Compound  Case  Method  Remark  Result
gas-phase conversion of InF$_{3}$ to In(SiH$_{3}$)F$_{2}$ via silylation by Si$_{2}$H$_{6}$ with release of SiH$_{3}$F  -  transition-state theory with Eckart tunneling on ωB97M-V//ωB97X-D3(BJ)  not checked against measurements  log₁₀ of the second-order rate constant (cm³ molecule⁻¹ s⁻¹) in the infinite-pressure limit at 100 °C -16.6; log₁₀ of the second-order rate constant (cm³ molecule⁻¹ s⁻¹) in the infinite-pressure limit at 200 °C -16.1; log₁₀ of the second-order rate constant (cm³ molecule⁻¹ s⁻¹) in the infinite-pressure limit at 300 °C -15.8; log₁₀ of the second-order rate constant (cm³ molecule⁻¹ s⁻¹) in the infinite-pressure limit at 400 °C -15.5
Ga(C$_{2}$H$_{4}$)(C$_{2}$H$_{5}$)$_{2}$ + H$_{2}$ abstraction channel of the gas-phase H + Ga(C$_{2}$H$_{5}$)$_{3}$ reaction  -  transition-state theory with Eckart tunneling on PW6B95-D3(BJ)//ωB97X-D3(BJ)  -  log₁₀ of the second-order rate constant (cm³ molecule⁻¹ s⁻¹) in the infinite-pressure limit at 100 °C -12.2; log₁₀ of the second-order rate constant (cm³ molecule⁻¹ s⁻¹) in the infinite-pressure limit at 200 °C -11.9; log₁₀ of the second-order rate constant (cm³ molecule⁻¹ s⁻¹) in the infinite-pressure limit at 300 °C -11.7; log₁₀ of the second-order rate constant (cm³ molecule⁻¹ s⁻¹) in the infinite-pressure limit at 400 °C -11.5
gas-phase conversion of SiH$_{2}$I$_{2}$ to SiH$_{3}$SiH$_{2}$I via silylation by Si$_{2}$H$_{6}$ with release of SiH$_{3}$I  -  transition-state theory with Eckart tunneling on CCSD(T)//ωB97X-D3(BJ)  not checked against measurements; its basis overbinds saddles with such heavy atoms, so the barrier is probably too low  log₁₀ of the second-order rate constant (cm³ molecule⁻¹ s⁻¹) in the infinite-pressure limit at 100 °C -47.1; log₁₀ of the second-order rate constant (cm³ molecule⁻¹ s⁻¹) in the infinite-pressure limit at 200 °C -40.1; log₁₀ of the second-order rate constant (cm³ molecule⁻¹ s⁻¹) in the infinite-pressure limit at 300 °C -35.6; log₁₀ of the second-order rate constant (cm³ molecule⁻¹ s⁻¹) in the infinite-pressure limit at 400 °C -32.4
gas-phase ligand exchange WH2Cp2 + Al(CH3)3 → WH2(CH3)Cp + Al(CH3)2Cp  -  transition-state theory with Eckart tunneling on PBE0-D3(BJ)//ωB97X-D3(BJ)  not checked against measurements; part of the path wasn't followed, so the barrier may be higher  log₁₀ of the second-order rate constant (cm³ molecule⁻¹ s⁻¹) in the infinite-pressure limit at 100 °C -38.7; log₁₀ of the second-order rate constant (cm³ molecule⁻¹ s⁻¹) in the infinite-pressure limit at 200 °C -32.2; log₁₀ of the second-order rate constant (cm³ molecule⁻¹ s⁻¹) in the infinite-pressure limit at 300 °C -29.1; log₁₀ of the second-order rate constant (cm³ molecule⁻¹ s⁻¹) in the infinite-pressure limit at 400 °C -27.2
gas-phase reaction Si(CH3)2(N(CH3)2)2 + Si(NH2)4 → Si(CH3)2(N(CH3)2)(NHSi(NH2)3) + HN(CH3)2  second reactant: a molecular model of an amino group; surface modeled: silicon nitride  transition-state theory with Eckart tunneling on PW6B95-D3(BJ)//ωB97X-D3(BJ)  not checked against measurements  log₁₀ of the second-order rate constant (cm³ molecule⁻¹ s⁻¹) in the infinite-pressure limit at 100 °C -35.5; log₁₀ of the second-order rate constant (cm³ molecule⁻¹ s⁻¹) in the infinite-pressure limit at 200 °C -31.5; log₁₀ of the second-order rate constant (cm³ molecule⁻¹ s⁻¹) in the infinite-pressure limit at 300 °C -28.8; log₁₀ of the second-order rate constant (cm³ molecule⁻¹ s⁻¹) in the infinite-pressure limit at 400 °C -27.0
gas-phase reaction CH3CH2OH + cyclo[CH2SiH2CH2SiH2] → CH3CH2OSiH2CH2SiH2CH3  second reactant: a molecular model of a carbosilane ring of two Si; surface modeled: a low-k organosilicate  transition-state theory with Eckart tunneling on r²SCAN-D4//ωB97X-D3(BJ)  not checked against measurements  log₁₀ of the second-order rate constant (cm³ molecule⁻¹ s⁻¹) in the infinite-pressure limit at 100 °C -28.3; log₁₀ of the second-order rate constant (cm³ molecule⁻¹ s⁻¹) in the infinite-pressure limit at 200 °C -25.4; log₁₀ of the second-order rate constant (cm³ molecule⁻¹ s⁻¹) in the infinite-pressure limit at 300 °C -23.5; log₁₀ of the second-order rate constant (cm³ molecule⁻¹ s⁻¹) in the infinite-pressure limit at 400 °C -22.1
the gas-phase ligand exchange WH2Cp2 + Zn(C2H5)2 → WH(C2H5)Cp2 + ZnH(C2H5)  -  transition-state theory with Eckart tunneling on r²SCAN-D4//ωB97X-D3(BJ)  not checked against measurements; part of the path wasn't followed, so the barrier may be higher  log₁₀ of the second-order rate constant (cm³ molecule⁻¹ s⁻¹) in the infinite-pressure limit at 100 °C -32.0; log₁₀ of the second-order rate constant (cm³ molecule⁻¹ s⁻¹) in the infinite-pressure limit at 200 °C -28.7; log₁₀ of the second-order rate constant (cm³ molecule⁻¹ s⁻¹) in the infinite-pressure limit at 300 °C -26.4; log₁₀ of the second-order rate constant (cm³ molecule⁻¹ s⁻¹) in the infinite-pressure limit at 400 °C -24.9
gas-phase protolysis Cu(acac)2 + HCOOH → Cu(HCOO)(acac) + Hacac  Hacac: acetylacetone (enol), acac: acetylacetonate  transition-state theory with Eckart tunneling on PBE0-D3(BJ)//ωB97X-D3(BJ)  the same calculation in ωB97M-V missed its lab check on rates; overstated, as the saddle lies below the reactants  log₁₀ of the second-order rate constant (cm³ molecule⁻¹ s⁻¹) in the infinite-pressure limit at 100 °C -14.9; log₁₀ of the second-order rate constant (cm³ molecule⁻¹ s⁻¹) in the infinite-pressure limit at 200 °C -14.8; log₁₀ of the second-order rate constant (cm³ molecule⁻¹ s⁻¹) in the infinite-pressure limit at 300 °C -14.8; log₁₀ of the second-order rate constant (cm³ molecule⁻¹ s⁻¹) in the infinite-pressure limit at 400 °C -14.7
gas-phase reaction Mo(cyclo[CH2CHCHCHCHCHCH])(CO)2 + SiH3OH → MoH(cyclo[CH2CHCHCHCHCHCH])(OSiH3)(CO)2  second reactant: a molecular model of a lone silanol, in its smallest model; surface modeled: silica  transition-state theory with Eckart tunneling on PBE0-D3(BJ)//ωB97X-D3(BJ)  not checked against measurements  log₁₀ of the second-order rate constant (cm³ molecule⁻¹ s⁻¹) in the infinite-pressure limit at 100 °C -15.2; log₁₀ of the second-order rate constant (cm³ molecule⁻¹ s⁻¹) in the infinite-pressure limit at 200 °C -15.2; log₁₀ of the second-order rate constant (cm³ molecule⁻¹ s⁻¹) in the infinite-pressure limit at 300 °C -15.2; log₁₀ of the second-order rate constant (cm³ molecule⁻¹ s⁻¹) in the infinite-pressure limit at 400 °C -15.1
gas-phase addition pathway from MoO$_{2}$F$_{2}$ + H$_{2}$O to MoO(OH)$_{2}$F$_{2}$  -  transition-state theory with Eckart tunneling on PW6B95-D3(BJ)//ωB97X-D3(BJ)  not checked against measurements; may be far slower at low pressure  log₁₀ of the second-order rate constant (cm³ molecule⁻¹ s⁻¹) in the infinite-pressure limit at 100 °C -21.8; log₁₀ of the second-order rate constant (cm³ molecule⁻¹ s⁻¹) in the infinite-pressure limit at 200 °C -20.2; log₁₀ of the second-order rate constant (cm³ molecule⁻¹ s⁻¹) in the infinite-pressure limit at 300 °C -19.1; log₁₀ of the second-order rate constant (cm³ molecule⁻¹ s⁻¹) in the infinite-pressure limit at 400 °C -18.2
gas-phase oxidative addition CoCp(CO) + CH3CH2I → Co(C2H5)CpI(CO)  -  transition-state theory with Eckart tunneling on ωB97M-V//ωB97X-D3(BJ)  this method missed its lab check on rates; needs a change of spin, so may be far slower; may be far slower at low pressure; backside and radical paths weren't searched  common logarithm of the limiting high-pressure second-order rate constant in cm³/(molecule·s) at 100 °C via the triplet pathway -23.0; common logarithm of the limiting high-pressure second-order rate constant in cm³/(molecule·s) at 200 °C via the triplet pathway -21.2; common logarithm of the limiting high-pressure second-order rate constant in cm³/(molecule·s) at 300 °C via the triplet pathway -20.0; common logarithm of the limiting high-pressure second-order rate constant in cm³/(molecule·s) at 400 °C via the triplet pathway -19.2
gas-phase ligand exchange Ru(acac)2(CO)2 + Si2H6 → RuH(acac)(CO)2 + CH3C(O)CHC(CH3)OSiH2SiH3  acac: acetylacetonate  transition-state theory with Eckart tunneling on ωB97M-V//ωB97X-D3(BJ)  not checked against measurements; part of the path wasn't followed, so the barrier may be higher  log₁₀ of the second-order rate constant (cm³ molecule⁻¹ s⁻¹) in the infinite-pressure limit at 100 °C -29.3; log₁₀ of the second-order rate constant (cm³ molecule⁻¹ s⁻¹) in the infinite-pressure limit at 200 °C -26.2; log₁₀ of the second-order rate constant (cm³ molecule⁻¹ s⁻¹) in the infinite-pressure limit at 300 °C -24.2; log₁₀ of the second-order rate constant (cm³ molecule⁻¹ s⁻¹) in the infinite-pressure limit at 400 °C -22.7
gas-phase addition pathway from MoO$_{2}$Br$_{2}$ + H$_{2}$ to Mo(OH)$_{2}$Br$_{2}$  -  transition-state theory with Eckart tunneling on CCSD(T)//ωB97X-D3(BJ)  not checked against measurements; needs a change of spin, so may be far slower; may be far slower at low pressure; a path in another spin may be far faster; its basis overbinds saddles with such heavy atoms, so the barrier is probably too low  log10 of the singlet-channel high-pressure limiting rate coefficient in cm³ molecule⁻¹ s⁻¹ at 100 °C -39.8; log10 of the singlet-channel high-pressure limiting rate coefficient in cm³ molecule⁻¹ s⁻¹ at 200 °C -34.9; log10 of the singlet-channel high-pressure limiting rate coefficient in cm³ molecule⁻¹ s⁻¹ at 300 °C -31.2; log10 of the singlet-channel high-pressure limiting rate coefficient in cm³ molecule⁻¹ s⁻¹ at 400 °C -28.5
gas-phase ligand exchange between BBr$_{3}$ and AlH$_{3}$ to form BHBr$_{2}$ and AlH$_{2}$Br  -  transition-state theory with Eckart tunneling on r²SCAN-D4//ωB97X-D3(BJ)  not checked against measurements; in ωB97M-V at 300 °C it's limited by collisions, so only an upper bound; overstated, as the saddle lies below the reactants  log₁₀ of the second-order rate constant (cm³ molecule⁻¹ s⁻¹) in the infinite-pressure limit at 100 °C -9.4; log₁₀ of the second-order rate constant (cm³ molecule⁻¹ s⁻¹) in the infinite-pressure limit at 200 °C -9.3; log₁₀ of the second-order rate constant (cm³ molecule⁻¹ s⁻¹) in the infinite-pressure limit at 300 °C -9.3; log₁₀ of the second-order rate constant (cm³ molecule⁻¹ s⁻¹) in the infinite-pressure limit at 400 °C -9.2
gas-phase reaction MoO2Br2 + C6H5OH → MoO2(OC6H5)Br + HBr  second reactant: a molecular model of a phenolic hydroxyl; surface modeled: an oxidised carbon mask, or a resist  transition-state theory with Eckart tunneling on PBE0-D3(BJ)//ωB97X-D3(BJ)  not checked against measurements  log₁₀ of the second-order rate constant (cm³ molecule⁻¹ s⁻¹) in the infinite-pressure limit at 100 °C -21.6; log₁₀ of the second-order rate constant (cm³ molecule⁻¹ s⁻¹) in the infinite-pressure limit at 200 °C -20.4; log₁₀ of the second-order rate constant (cm³ molecule⁻¹ s⁻¹) in the infinite-pressure limit at 300 °C -19.5; log₁₀ of the second-order rate constant (cm³ molecule⁻¹ s⁻¹) in the infinite-pressure limit at 400 °C -18.9
gas-phase reaction NH3 + cyclo[OSiH2OSiH2OSiH2OSiH2] → NH2SiH2OSiH2OSiH2OSiH2OH  second reactant: a molecular model of a siloxane ring of four Si; surface modeled: silica  transition-state theory with Eckart tunneling on CCSD(T)//ωB97X-D3(BJ)  not checked against measurements  log₁₀ of the second-order rate constant (cm³ molecule⁻¹ s⁻¹) in the infinite-pressure limit at 100 °C -32.5; log₁₀ of the second-order rate constant (cm³ molecule⁻¹ s⁻¹) in the infinite-pressure limit at 200 °C -28.5; log₁₀ of the second-order rate constant (cm³ molecule⁻¹ s⁻¹) in the infinite-pressure limit at 300 °C -25.8; log₁₀ of the second-order rate constant (cm³ molecule⁻¹ s⁻¹) in the infinite-pressure limit at 400 °C -23.9